Task: estimate the GGA-PBEsol result for Mo diffusion along the coincidence-site-lattice interface between Cu(111) and β-Si3N4(0001) (9:1 lattice match, 0° rotation, strains of -0.3% and -0.3% in Si3N4) (remark: the same calculation in r2SCAN missed its lab check; an idealized interface).
Answer: migration barrier of the pair of substitutional Mo and a vacancy on Cu sites (along [-101]) 1.41 eV, migration barrier of the pair of substitutional Mo and a vacancy on Cu sites (along [1-21]) 1.41 eV, migration barrier of the Mo interstitial or interstitialcy (along [-101]) 1.82 eV and migration barrier of the Mo interstitial or interstitialcy (along [1-21]) 1.82 eV